Q: What does rMS-RPBEl give for LaHg₃Al [I4mm, tetragonal]?
A: The D(E) averaged from about 0.2 eV below to about 0.2 eV above EF is 0.406 states/eV per atom.

Q: What does BLYP give for Ti₃WAl₂ [P4/mmm, tetragonal]?
A: The D(E) averaged from about 0.2 eV below to about 0.2 eV above EF is 0.713 states/eV per atom.

Task: estimate the r2SCAN+SOC result for TiPdPtGa [F-43m, cubic] (with the lattice vectors of TiPdNiGa).
Answer: D(E) averaged from about 0.2 eV below to about 0.2 eV above EF 0.670 states/eV per atom

Task: estimate the HSE06 result for barium silicide [P6/mmm, hexagonal] ((11-20) in-plane biaxial strain of -1%).
Answer: D(E) averaged from about 0.2 eV below to about 0.2 eV above EF 0.512 states/eV per atom, mean Fermi velocity ⟨vF⟩ 6.666 10⁵ m/s, strain energy -0.077 meV/atom and mean in-plane stress (negative in compression) -0.401 GPa

Task: estimate the AM05 result for Hg₄S₃Se [I4/mmm, tetragonal].
Answer: D(E) averaged from about 0.2 eV below to about 0.2 eV above EF 0.476 states/eV per atom

Task: estimate the PBEsol result for NbAu₄ [I4/m, tetragonal].
Answer: D(E) averaged from about 0.2 eV below to about 0.2 eV above EF 0.927 states/eV per atom, shear modulus (VRH average) 31.93 GPa, polycrystalline Young's modulus (Hill) 90.73 GPa, C11 223.5 GPa, C12 176.1 GPa and C13 174.1 GPa

Task: estimate the HSE06 result for BaNa2Y [P4/mmm] (on the lattice of BaCa2Y).
Answer: D(E) averaged from about 0.2 eV below to about 0.2 eV above EF 1.362 states/eV per atom and mean Fermi velocity ⟨vF⟩ 2.196 10⁵ m/s

Task: estimate the optPBE-vdW result for LaRhGe [P-6m2, hexagonal] (with the lattice vectors of LaNiGe).
Answer: D(E) averaged from about 0.2 eV below to about 0.2 eV above EF 0.930 states/eV per atom and mean Fermi velocity ⟨vF⟩ 3.432 10⁵ m/s

Task: estimate the HSE06 result for Ti3Ru [Immm].
Answer: D(E) averaged from about 0.2 eV below to about 0.2 eV above EF 0.754 states/eV per atom and mean Fermi velocity ⟨vF⟩ 3.206 10⁵ m/s

Task: estimate the LDA result for Pt₂CuGa [Pmmm, orthorhombic].
Answer: D(E) averaged from about 0.2 eV below to about 0.2 eV above EF 0.253 states/eV per atom and mean Fermi velocity ⟨vF⟩ 8.551 10⁵ m/s

Task: estimate the AM05 result for AuZn₃ [Pm-3m, cubic].
Answer: D(E) averaged from about 0.2 eV below to about 0.2 eV above EF 0.240 states/eV per atom, mean Fermi velocity ⟨vF⟩ 13.36 10⁵ m/s, shear modulus (VRH average) 27.58 GPa, polycrystalline Young's modulus (Hill) 76.73 GPa, C11 149.6 GPa and C12 101.7 GPa

Q: What does r²SCAN give for Ni2AuZn3 [P4/mmm]?
A: The D(E) averaged from about 0.2 eV below to about 0.2 eV above EF is 0.378 states/eV per atom.

Task: estimate the LAK result for Ru2IrSi3 [P4/mmm].
Answer: D(E) averaged from about 0.2 eV below to about 0.2 eV above EF 0.474 states/eV per atom

Task: estimate the LDA result for CaCo₂BP [I4mm, tetragonal].
Answer: D(E) averaged from about 0.2 eV below to about 0.2 eV above EF 0.395 states/eV per atom

Task: estimate the r2SCAN+SOC result for KReCl6 [R-3].
Answer: D(E) averaged from about 0.2 eV below to about 0.2 eV above EF 0.381 states/eV per atom, largest local spin magnetic moment μ_spin 1.599 μ_B and maximum absolute local orbital moment 0.329 μ_B

Task: estimate the PBEsol result for quaternary Heusler CrFeCoGe.
Answer: D(E) averaged from about 0.2 eV below to about 0.2 eV above EF 0.733 states/eV per atom, mean Fermi velocity ⟨vF⟩ 1.511 10⁵ m/s, spin polarization near EF 98.40 %, shear modulus (VRH average) 66.38 GPa, polycrystalline Young's modulus (Hill) 182.4 GPa and C11 268.4 GPa

Q: What does r²SCAN give for NbMoCuAl₅ [Pmm2, orthorhombic]?
A: The D(E) averaged from about 0.2 eV below to about 0.2 eV above EF is 0.302 states/eV per atom.

Task: estimate the SCAN result for CaRu₃B₂ [P6/mmm, hexagonal] (with the lattice vectors of CaCo₃B₂).
Answer: D(E) averaged from about 0.2 eV below to about 0.2 eV above EF 0.707 states/eV per atom

Task: estimate the vdW-DF3-opt1 result for Pt₅GaP [P4/mmm, tetragonal].
Answer: D(E) averaged from about 0.2 eV below to about 0.2 eV above EF 0.151 states/eV per atom

Q: What does SCAN give for Ti4C2SnP [P-6m2]?
A: The D(E) averaged from about 0.2 eV below to about 0.2 eV above EF is 0.311 states/eV per atom.

Q: What does SCAN+rVV10 give for YTiRu₂ [P4/mmm, tetragonal]?
A: The D(E) averaged from about 0.2 eV below to about 0.2 eV above EF is 0.413 states/eV per atom and the mean Fermi velocity ⟨vF⟩ is 6.705 10⁵ m/s.

Q: What does r2SCAN+D3(BJ) give for ZrTiSe₂Te₂ [P3m1, trigonal] (uniaxial strain ε = -1% along [11-20])?
A: The D(E) averaged from about 0.2 eV below to about 0.2 eV above EF is 0.282 states/eV per atom, the strain energy is 0.708 meV/atom and the tension-positive uniaxial stress is -0.780 GPa.

Q: What does GFN1-xTB (tight binding) give for WC-type zirconium monosulfide?
A: The D(E) averaged from about 0.2 eV below to about 0.2 eV above EF is 1.412 states/eV per atom and the mean Fermi velocity ⟨vF⟩ is 0.631 10⁵ m/s.

Task: estimate the PBEsol result for CaPdAl₆ [P4/mmm, tetragonal] ((001) in-plane biaxial strain of -2.4%).
Answer: D(E) averaged from about 0.2 eV below to about 0.2 eV above EF 0.310 states/eV per atom and mean in-plane stress (negative in compression) -2.457 GPa

Task: estimate the revTPSS result for Ta₂MoW₅ [P-4m2, tetragonal].
Answer: D(E) averaged from about 0.2 eV below to about 0.2 eV above EF 0.387 states/eV per atom

Q: What does MS-B86bl give for BeAg2SnTe4 [I-42m] (+0.75% shear strain between [100] and [001])?
A: The D(E) averaged from about 0.2 eV below to about 0.2 eV above EF is 0.143 states/eV per atom.

Task: estimate the MVS result for Nb₂MoIr [Fm-3m, cubic].
Answer: D(E) averaged from about 0.2 eV below to about 0.2 eV above EF 0.763 states/eV per atom and mean Fermi velocity ⟨vF⟩ 3.973 10⁵ m/s

Q: What does optB88-vdW give for Ta₈MnMo [P-1, triclinic] (at 5 GPa)?
A: The D(E) averaged from about 0.2 eV below to about 0.2 eV above EF is 0.902 states/eV per atom.

Task: estimate the PBEsol result for SiGe₄C [P3m1, trigonal] (at 6 GPa).
Answer: D(E) averaged from about 0.2 eV below to about 0.2 eV above EF 0.129 states/eV per atom

Task: estimate the r²SCAN result for IrNi₂Ge₄ [R-3m, rhombohedral].
Answer: D(E) averaged from about 0.2 eV below to about 0.2 eV above EF 0.324 states/eV per atom

Q: What does rMS-RPBEl give for CaMg2Pt2 [I4/mmm]?
A: The D(E) averaged from about 0.2 eV below to about 0.2 eV above EF is 0.354 states/eV per atom.

Q: What does LDA give for In₃GaNAs₃ [P3m1, trigonal]?
A: The D(E) averaged from about 0.2 eV below to about 0.2 eV above EF is 0.115 states/eV per atom.